DFT results

HSE06 gives N on S's site in NdEr3S6 (P21/m) (site 2e at 0.39 0.25 0.56) (remark: further charges may be stable; 4f levels left out) a transition level above valence band (0/-1) of 0.06 eV and a transition level below conduction band (0/-1) of 1.74 eV.
r2SCAN with HSE06 band edges predicts that Mg replacing Er in Er3CuSnS7 (P63) (remark: further charges may be stable; 4f levels left out) has a transition level above valence band (0/-1) of 0.65 eV and a transition level below conduction band (0/-1) of 1.83 eV.